Simulation summary

crystal  case  method  remark  ΔE_rxn (separated reactants → adsorbed products) [eV]
amorphous HfO2 with 6.7 OH per nm²  reaction HfCl4 → HfCl3* + Cl* at a full inhibitor layer of 1-hexyne (bound by BuCCH + OH* → C6H9* + H2O; 5.0 per nm²), less one molecule per cell,, 1.19 nm² cell  ωB97M-V//r2SCAN+rVV10  not checked against measurements; one patch of a glass that a learned potential made  -1.78